Calculations on orthorhombic MgCrVF6 (Pmn21) (temperature: 300) with Boltzmann equation in PET-OMat, on a structure that the potential relaxed and DFT didn't yield a proportion of lattice thermal conductivity due to interband phonon tunnelling at 300 K (Boltzmann transport, machine-learned interatomic potential) of 11.91 %, a relative contribution of four-phonon processes to the scattering of heat-carrying modes at 300 K, from the Boltzmann transport equation with a machine-learned potential of 10.9 %, a phonon mean-free-path at a normalised accumulated thermal conductivity of 0.5 at 300 K (Peierls–Boltzmann equation, ML interatomic potential) of 9.6 nm, a κL along a at 300 K (MLIP, BTE) of 9.26 W/mK, a κL along b at 300 K (BTE, MLIP) of 2.48 W/mK and a c-axis lattice thermal conductivity at 300 K from the Boltzmann transport equation with a machine-learned potential of 3.97 W/mK.
With Boltzmann equation in PET-MAD, on a structure that the potential relaxed and DFT didn't, we obtain for tetragonal ordered Ba0.25Sr0.75MgSi (P4mm) (temperature: 300) a proportion of lattice thermal conductivity due to interband phonon tunnelling at 300 K (Boltzmann transport, machine-learned interatomic potential) of 2.85 %, a relative contribution of four-phonon processes to the scattering of heat-carrying modes at 300 K, from the Boltzmann transport equation with a machine-learned potential of 3.4 %, a phonon mean-free-path at a normalised accumulated thermal conductivity of 0.5 at 300 K (Peierls–Boltzmann equation, ML interatomic potential) of 53.5 nm, a κL along a at 300 K (MLIP, BTE) of 4.39 W/mK, a κL along b at 300 K (BTE, MLIP) of 4.39 W/mK and a c-axis lattice thermal conductivity at 300 K from the Boltzmann transport equation with a machine-learned potential of 2.94 W/mK.
With Boltzmann equation in PET-MAD, on a structure that the potential relaxed and DFT didn't, we obtain for cubic InPS (P213) (temperature: 300) a proportion of lattice thermal conductivity due to interband phonon tunnelling at 300 K (Boltzmann transport, machine-learned interatomic potential) of 8.00 %, a relative contribution of four-phonon processes to the scattering of heat-carrying modes at 300 K, from the Boltzmann transport equation with a machine-learned potential of 16.0 %, a phonon mean-free-path at a normalised accumulated thermal conductivity of 0.5 at 300 K (Peierls–Boltzmann equation, ML interatomic potential) of 34.9 nm, a κL along a at 300 K (MLIP, BTE) of 1.92 W/mK, a κL along b at 300 K (BTE, MLIP) of 1.92 W/mK and a c-axis lattice thermal conductivity at 300 K from the Boltzmann transport equation with a machine-learned potential of 1.92 W/mK.
Calculations on tetragonal ordered In1.75Al0.25O3 (P42/nmc) (temperature: 300) with Boltzmann equation in PET-MAD, on a structure that the potential relaxed and DFT didn't yield a proportion of lattice thermal conductivity due to interband phonon tunnelling at 300 K (Boltzmann transport, machine-learned interatomic potential) of 23.53 %, a relative contribution of four-phonon processes to the scattering of heat-carrying modes at 300 K, from the Boltzmann transport equation with a machine-learned potential of 10.6 %, a phonon mean-free-path at a normalised accumulated thermal conductivity of 0.5 at 300 K (Peierls–Boltzmann equation, ML interatomic potential) of 17.6 nm, a κL along a at 300 K (MLIP, BTE) of 2.85 W/mK, a κL along b at 300 K (BTE, MLIP) of 2.85 W/mK and a c-axis lattice thermal conductivity at 300 K from the Boltzmann transport equation with a machine-learned potential of 2.13 W/mK.
With Boltzmann equation in PET-MAD, on a structure that the potential relaxed and DFT didn't, we obtain for rhombohedral ordered Ga0.5Al0.5P (R3m) (temperature: 300, grain: 20) a proportion of lattice thermal conductivity due to interband phonon tunnelling at 300 K (Boltzmann transport, machine-learned interatomic potential) of 0.39 %, a relative contribution of four-phonon processes to the scattering of heat-carrying modes at 300 K, from the Boltzmann transport equation with a machine-learned potential of 7.3 %, a phonon mean-free-path at a normalised accumulated thermal conductivity of 0.5 at 300 K (Peierls–Boltzmann equation, ML interatomic potential) of 306.3 nm, a κL along a at 300 K (MLIP, BTE) of 55.78 W/mK, a κL along b at 300 K (BTE, MLIP) of 55.78 W/mK and a c-axis lattice thermal conductivity at 300 K from the Boltzmann transport equation with a machine-learned potential of 43.38 W/mK.
With Boltzmann equation in PET-MAD, on a structure that the potential relaxed and DFT didn't, we obtain for rhombohedral BeAlSiO3N (R-3) (temperature: 300, grain: 20) a proportion of lattice thermal conductivity due to interband phonon tunnelling at 300 K (Boltzmann transport, machine-learned interatomic potential) of 3.00 %, a relative contribution of four-phonon processes to the scattering of heat-carrying modes at 300 K, from the Boltzmann transport equation with a machine-learned potential of 2.0 %, a phonon mean-free-path at a normalised accumulated thermal conductivity of 0.5 at 300 K (Peierls–Boltzmann equation, ML interatomic potential) of 110.8 nm, a κL along a at 300 K (MLIP, BTE) of 24.27 W/mK, a κL along b at 300 K (BTE, MLIP) of 24.27 W/mK and a c-axis lattice thermal conductivity at 300 K from the Boltzmann transport equation with a machine-learned potential of 38.06 W/mK.
Calculations on KSrBi (P63/mmc) (temperature: 300) with Boltzmann equation in PET-MAD, on a structure that the potential relaxed and DFT didn't yield a proportion of lattice thermal conductivity due to interband phonon tunnelling at 300 K (Boltzmann transport, machine-learned interatomic potential) of 4.37 %, a relative contribution of four-phonon processes to the scattering of heat-carrying modes at 300 K, from the Boltzmann transport equation with a machine-learned potential of 10.5 %, a phonon mean-free-path at a normalised accumulated thermal conductivity of 0.5 at 300 K (Peierls–Boltzmann equation, ML interatomic potential) of 15.6 nm, a κL along a at 300 K (MLIP, BTE) of 1.75 W/mK, a κL along b at 300 K (BTE, MLIP) of 1.75 W/mK and a c-axis lattice thermal conductivity at 300 K from the Boltzmann transport equation with a machine-learned potential of 2.12 W/mK.
Calculations on rhombohedral ZnAlBiTe (R3m) (temperature: 300) with Boltzmann equation in PET-MAD, on a structure that the potential relaxed and DFT didn't yield a proportion of lattice thermal conductivity due to interband phonon tunnelling at 300 K (Boltzmann transport, machine-learned interatomic potential) of 0.37 %, a relative contribution of four-phonon processes to the scattering of heat-carrying modes at 300 K, from the Boltzmann transport equation with a machine-learned potential of 15.6 %, a phonon mean-free-path at a normalised accumulated thermal conductivity of 0.5 at 300 K (Peierls–Boltzmann equation, ML interatomic potential) of 182.8 nm, a κL along a at 300 K (MLIP, BTE) of 13.05 W/mK, a κL along b at 300 K (BTE, MLIP) of 13.05 W/mK and a c-axis lattice thermal conductivity at 300 K from the Boltzmann transport equation with a machine-learned potential of 12.39 W/mK.